DFT (PBEsol) gives La4Ni6Rh2SiGe7 [I-42m] a lowest optical phonon frequency at Γ (imaginary shown as negative) of 87.37 cm-1. DFT (PBEsol) predicts that the Ag-Ru-Al-In compound AgRu2Al3In [Amm2] (biaxially strained by +3.6% in the (001) plane) has a D(E) averaged from about 0.4 eV below to about 0.4 eV above E_F of 0.463 states/eV per atom, a strain energy E_s of 22.27 meV/atom and a mean in-plane stress σ_∥ (positive = tensile) of 6.508 GPa. DFT (PBEsol) predicts that WAs (tungsten arsenide) [Cmcm] (biaxially strained by +3% in the (001) plane) has a volume of 15.8 A^3/atom. DFT (PBEsol) predicts that the Fe-Ru compound FeRu3 [I4/mmm] (remark: not the ground state) has a bulk modulus K of 275 GPa. r²SCAN+rVV10 gives WTiO4 [I41md] (+0.8% biaxial strain in the (001) plane) (remark: doubtful: the average over energy may be far from the value at the Fermi level itself, and can even change the other way) a D(E) averaged from about 0.4 eV below to about 0.4 eV above E_F of 0.503 states/eV per atom. PET-OMat-S (machine-learned potential) predicts that the Y-Pt-Pb compound YPt2Pb [P63/mmc] has an elastic stiffness coefficient c44 of 35.83 GPa, a polycrystalline Poisson's ratio ν (Hill average) of 0.380, an aggregate compressional wave velocity V_P of 3.311 km s⁻¹, a S-wave velocity of the polycrystalline material of 1.455 km s⁻¹ and a Debye characteristic temperature from elastic data of 175.8 K. BLYP gives the Mg-Zr-Cu compound MgZrCu4 [F-43m] a D(E) averaged from about 0.2 eV below to about 0.2 eV above E_F of 0.480 states/eV per atom. PET-OMat-S (machine-learned potential) predicts that Cs2NaCoC6N6 [Fm-3m] has a bulk modulus K of 22 GPa. r2SCAN meta-GGA predicts that AlTiPt6 [P4/mmm] has a volume of 14.9 A^3/atom. PET-OMat-S (machine-learned potential) gives Y4SiGeTe2 [Cmmm] a volume of 27.3 A^3/atom. r2SCAN meta-GGA gives CaC2 [P42/mnm] an a-axis length of 4.409 Å, a c-axis length of 5.338 Å, a ρ_calc of 2.052 g/cm3 and an average nearest-neighbour interatomic distance of 1.664 Å. In the lab, CaC2 (triclinic) shows a density of 2.2 g/cm³ (pycnometric). PET-OMAD-S (machine-learned potential) predicts that PtAg3 [Pm-3m] has a G_VRH of 43.09 GPa, an E_Hill of 117.6 GPa, an E − E(I4/mmm) of -10.00 meV/atom, a polycrystalline Poisson's ratio ν (Hill average) of 0.364, an aggregate compressional wave velocity V_P of 3.882 km s⁻¹ and a S-wave velocity of the polycrystalline material of 1.793 km s⁻¹. HSE06 hybrid DFT gives UBi2O6 (uranium bismuth oxide) [P-3m1] a calculated E_g (direct) of 3.141 eV. HSE06 hybrid DFT predicts that Mg2SnHg2Se5 [R3m] has a D(E) averaged from about 0.2 eV below to about 0.2 eV above E_F of 0.127 states/eV per atom. r2SCAN meta-GGA predicts that Sn3Ge3SeS3Te2 [P1] (P1 configuration, 50% heteroatomic pairs) (remark: doubtful: so small a gap may close between the k-points) has a calculated electronic band gap of 0.03 eV. r²SCAN-L predicts that W4N3 [Cmmm] has a volume of 11.2 A^3/atom. PET-OMat-S (machine-learned potential) predicts that the Y-Rh-Au compound Y3Rh2Au [P4/mmm] has a formation energy of -0.86 eV per atom. HSE06+D3(BJ) predicts that HfTiVSe6 [Cm] (+1.5% uniaxial strain along [010]) has a total magnetic moment per atom of 0.17 μB/atom. DFT (PBEsol) gives CoNiCu3 [Cm] a total magnetic moment per atom of 0.42 μB/atom. DFT (PBEsol) gives the Sc-Al compound ScAl2 [P6/mmm] a D(E) averaged from about 0.2 eV below to about 0.2 eV above E_F of 0.388 states/eV per atom and a ⟨v_F⟩ of 5.391 10⁵ m/s. DFT (PBEsol) gives the Sc-Hf-Co-Zn compound ScHfCoZn [P4mm] ((001)-layered antiferromagnetic order) an a-axis length of 3.169 Å, a c-axis length of 6.506 Å, a ρ_calc of 8.840 g/cm3 and an average nearest-neighbour interatomic distance of 2.718 Å. DFT-LDA gives KNCO [R3m] a calculated electronic band gap of 4.26 eV. r2SCAN meta-GGA gives Al3ScO6 (aluminum scandium oxide) [R-3] a conduction-band effective mass of 0.48 m₀. r2SCAN meta-GGA predicts that Ta3HfO8 (tantalum hafnium oxide) [Pmmm] has a volume of 10.4 A^3/atom.